{"compound": "Nb at the bcc Mo Σ9 (221)[1-10] symmetric tilt GB", "system": "solute on the most highly compressed Mo site, 0.89 nm² of boundary per solute atom", "method": "r²SCAN", "remark": "this method missed its lab check", "segregation energy from a substitutional site in bulk Mo (negative if bound) [eV]": 0.60}